DFT results

PBEsol gives the band of the Si-O stretch of OH bonded to Si (mixed with the motion of the slab's own bonds; the lower in wavenumber of 2 such; 2 modes per cell) at the reacting site after the step O-H* + SiMe2(NMe2)2 → O-SiMe2(NMe2)* + HNMe2 on α-cristobalite SiO2(101) slab bearing 4.9 single silanols (≡Si-OH) per square nanometer of surface (supercell cross-section 1.6 nm²) (remark: not checked against measurements; the product may have lower forms) an absolute IR intensity A per cell (E-field perpendicular to the surface) of 96 km/mol.